## SrAu<sub>2</sub>Al (Pnma)
r²SCAN results
density of states at the Fermi level: 0.28 per eV per atom

## Mn<sub>2</sub>WO<sub>5</sub> (C2/c)
r²SCAN+U results
ΔE<sub>hull</sub>: 50 meV/atom
mass per unit volume: 6.54 g/cm³

## HfRhSn (F-43m)
r²SCAN results
perceptual lightness L*: 74
redness (a*): -9
CIELAB b*: -4
metric chroma C*<sub>ab</sub>: 9

## Mn<sub>3</sub>Sn<sub>2</sub>Se<sub>2</sub> (R-3m)
r²SCAN results
logarithmic derivative of the magnetic moment with respect to volume: 0.64
B: 44.2 GPa

## ScMn2C2 (Fddd)
r²SCAN results
shortest Mn–C bond length: 1.87 Å
shortest Sc–C bond length: 2.35 Å

## tetragonal Mn<sub>2</sub>NiGa (I-4m2)
r²SCAN results
real dielectric function ε<sub>1</sub>(633 nm): 5.0
absorptive part ε<sub>2</sub> of the complex permittivity for 633 nm light: 23

## TaMnFeGe (F-43m)
r²SCAN results
Ta 5d orbital occupancy per atom: 4.0
occupied Ta 5d band center relative to the valence band maximum: -3.37 eV
Mn 3d orbital occupancy per atom: 6.1
occupied Mn 3d band center relative to the valence band maximum: -1.69 eV
Fe 3d orbital occupancy per atom: 7.1
occupied Fe 3d band center relative to the valence band maximum: -2.07 eV

## La<sub>4</sub>GeSbTe<sub>2</sub> (P2/m)
r²SCAN+rVV10 results
electric field gradient V<sub>zz</sub> at Ge: 1.02 ×10²¹ V/m²
asymmetry parameter η of the Ge EFG tensor: 0.57
size of the Ge NMR quadrupolar coupling C<sub>Q</sub>: 4.83 MHz
highest zero-field quadrupole resonance frequency of the Ge nuclei: 0.784 MHz
electric field gradient V<sub>zz</sub> at Sb: 2.07 ×10²¹ V/m²
asymmetry parameter η of the Sb EFG tensor: 0.61

## Ti<sub>2</sub>Ir<sub>5</sub>GaB<sub>2</sub> (P4/mbm), 193Ir Mössbauer spectrum
r²SCAN results
mean isomer shift δ with respect to metallic iridium: -0.12 mm/s

## Y4BiAs2Se (P2/m)
r²SCAN+rVV10 results
E<sub>F</sub>-referenced center of mass of the occupied As 4s partial DOS: -11.27 eV
As 4p orbital occupancy per atom: 4.0
E<sub>F</sub>-referenced center of mass of the occupied As 4p partial DOS: -3.22 eV
Se 4p orbital occupancy per atom: 4.7
E<sub>F</sub>-referenced center of mass of the occupied Se 4p partial DOS: -4.54 eV

## Ca4AuZn3 (Pmm2)
r²SCAN results
nearest-neighbour Zn–Zn distance: 2.59 Å
shortest Au–Zn bond length: 2.65 Å
shortest Ca–Zn bond length: 3.13 Å
shortest Ca–Au bond length: 3.14 Å

## tapiolite-(Mn) (MnTa<sub>2</sub>O<sub>6</sub>)
r²SCAN+U shifted to the HSE06 gap results
ordinary refractive index at 589 nm: 2.28
index of refraction for c-polarized light (589 nm): 2.29